{"formula": "CaI2(0001) on ZnO(11-20)", "xc": "r2SCAN+rVV10", "W_sep [J/m2]": 0.32, "shortest distance across the interface [Å]": 3.02, "interface dipole potential step ΔV [eV]": -0.71}
{"formula": "HfTe3(001) on top of Ge(100)", "xc": "r2SCAN+rVV10 with HSE06 band edges", "remark": "this method failed a lab check: a barrier's change between two metals on one substrate", "E_c − E_F at the interface [eV]": 0.70, "E_F − E_v at the interface [eV]": -0.02}
{"formula": "film of CuAu(101) on Y2SiO5(−111)", "xc": "r2SCAN+rVV10", "remark": "this method failed a lab check: a work of adhesion's change between two substrates", "W_sep [J/m2]": 0.99, "adhesion work (no more than twice the surface energy of the metal) [J/m2]": 0.99, "equilibrium wetting angle θ_eq [degrees]": 107}
{"formula": "P4/mmm MnGa(001) on P-4m2 CdZnTe2(001) [zincblende (100)]", "xc": "r2SCAN+rVV10", "remark": "this method failed a lab check: work of separation", "W_sep [J/m2]": 1.35}